DFT results

According to PBEsol Born charges, the cell's unreacted N-H bonds (19, held in place) around the step N-H* + Hf(MeCp)2Me(OMe) → N-Hf(MeCp)2(OMe)* + CH4 on β-Si<sub>3</sub>N<sub>4</sub>(0001) surface terminated with 6.0 NH<sub>2</sub> and 6.0 NH per nm² (1.5 nm² supercell) (remark: not checked against measurements; the product may have lower forms; rough, from few k-points) has a ΣI_IR of their stretches (after the step, E ∥ surface normal) of 212 km/mol.

According to PBEsol Born charges, the cell's unreacted Si-H bonds (14, held in place) around the step H* + H* → H2(g) (with one atom from each of two neighbouring top atoms that aren't dimerised (SiH-H and GeH-H); each site atom also has an outer H) on H-covered Si(001)-2×1 (2.4 nm² cell) (remark: not checked against measurements; rough, from few k-points) has a ΣI_IR of their stretches (before the step, E ∥ surface normal) of 182 km/mol.

At the PBEsol Born charges level, the cell's unreacted O-H bonds (4, held in place) around the step O-H* + SiMe3Cl → O-SiMe2Cl* + CH4 on amorphous SiO2 with 4.1 OH per nm² (1.5 nm² cell) (remark: not checked against measurements; one small patch, and a learned potential made the glass; rough, from few k-points) shows a ΣI_IR of their stretches (before the step, E ∥ surface normal) of 34 km/mol.

At the PBEsol Born charges level, the cell's unreacted O-H bonds (4, held in place) around the step O-H* + SiMe3(NMe2) → O-SiMe3* + HNMe2 on hydroxylated wurtzite ZnO(0001) surface at a bridging OH coverage of 5.6 nm⁻² (1.1 nm² supercell) (remark: not checked against measurements; the slab has an unscreened polarization field; the product may have lower forms; rough, from few k-points) shows a ΣI_IR of their stretches (after the step, E ∥ surface normal) of 8 km/mol.

According to PBEsol Born charges, the cell's unreacted Si-H bonds (14, held in place) around the step H* + H* → H2(g) (with both atoms from the first of two neighbouring top atoms that aren't dimerised (SiH-H and SiH-H); each site atom also has an outer H) on H-covered Ge(001)-2×1, with its top layer of Si (2.6 nm² supercell) (remark: not checked against measurements; rough, from few k-points) has a ΣI_IR of their stretches (before the step, E ∥ surface normal) of 217 km/mol.

According to PBEsol Born charges, the cell's unreacted Si-H bonds (3, held in place) around the step Si-H* + SiMe3(NMe2) → Si-SiMe3* + HNMe2 on Si0.5Ge0.5(100)-(2×1), with one H on each dimer atom (1.2 nm² cell) (remark: not checked against measurements; one random arrangement of the alloy; rough, from few k-points) has a ΣI_IR of their stretches (before the step, E ∥ surface normal) of 39 km/mol.

According to PBEsol Born charges, the cell's unreacted Si-H bonds (4, held in place) around the step SiH4(g) → SiH3* + H* (at two bonded surface atoms (bare Si and bare C)) on otherwise hydrogen-terminated 4H-SiC(11-20) surface (1.1 nm² supercell) (remark: not checked against measurements; rough, from few k-points) has a ΣI_IR of their stretches (before the step, E ∥ surface normal) of 90 km/mol.

At the PBEsol Born charges level, the cell's unreacted O-H bonds (19, held in place) around the step O-MoF5* + H2O → O-MoF4(OH)* + HF (earlier: MoF6 binds at O-H and loses F as HF) on hydroxylated α-Al2O3(0001), with 15.3 bridging OH per nm² (1.4 nm² cell) (remark: not checked against measurements; the product may have lower forms; rough, from few k-points) shows a ΣI_IR of their stretches (after the step, E ∥ surface normal) of 284 km/mol.

According to PBEsol Born charges, the cell's unreacted C-H bonds (12, held in place) around the step C-H* + SiMe3(NMe2) → C-SiMe3* + HNMe2 on diamond(111), with one H on each top C atom (0.9 nm² cell) (remark: not checked against measurements; the product may have lower forms; rough, from few k-points) has a ΣI_IR of their stretches (after the step, E ∥ surface normal) of 119 km/mol.